## CHfNTa [R3m, No. 160]
r2SCAN results
hyperbolic bandwidth: 0.33 eV
average interband contribution to Im(ε) in the 800–2500 nm range: 18